Calculated properties

r2SCAN meta-GGA run on wurtzite AlN containing 8.33 at.% yttrium relative to total cations, film orientation (0001), biaxial strain +1%, one Al₄₄Y₄N₄₈ SQS, switching path: uniform, via layered hexagonal (remark: the same calculation in r2SCAN+rVV10 missed its lab check; real films switch at far lower fields) finished: intrinsic coercive field from the maximum slope of the switching path, forward = 31.4 MV/cm, theoretical intrinsic coercivity from the steepest slope of the polarization-reversal path, backward = 31.3 MV/cm